Rh (Fm-3m), solute Mo on the (111) surface, unreconstructed, with the B step (close-packed, with a triangular microfacet), on the vicinal (332) surface with terraces 12.3 Å wide, one Mo per 8.0 Å of step, with Mo in place of a step-edge Rh atom
functional: PBEsol
magnetic moment of Mo: 0.0 μB

AlSc (#221), Mo diffusion via vacancies, begun from Mo on an Sc site and an Sc vacancy, lowest pair configuration with Mo relocated to an Al site
functional: RPBE on r²SCAN geometries
magnetic moment of Mo (at the transition state): 0 μB